DFT results

HSE06 hybrid DFT gives BaZr(BO3)2 (R-3c) an optical dielectric constant of 3.13, a refr. index of 1.77, a double refraction of 0.134, an optical reflectivity at photon energies below E<sub>g</sub> of 0.077 and an electronic contribution to the polarizability of 13.0 Å³ per formula unit. PBEsol+U predicts that BaCoF4 (Cc) has an optical dielectric constant of 2.65, an ionic contribution to the dielectric constant of 10.3, a refr. index of 1.63, a double refraction of 0.057, an optical reflectivity at photon energies below E<sub>g</sub> of 0.057 and an electronic contribution to the polarizability of 7.50 Å³ per formula unit.